First-principles data

Ni-doped Rh(110) (one substitutional dopant, site 5.2 Å below the surface)
functional: rev-vdW-DF2
signed vertical distance of Ni above the clean slab's top atoms: -5.24 Å
Ni off-centering distance: 0.02 Å
r(Ni–nearest Rh): 2.62 Å
q_Bader(Ni): 0.18 e
maximum atomic displacement d_max in the host: 0.04 Å